Crystal, Space group, Functional, Volume per atom [Å3/atom]
KO₆Sn₂Ti, "Amm2, no. 38", PBEsol, 19
HfO₄V, "R3̄m, no. 166", PET-OMat-S (machine-learned potential), 10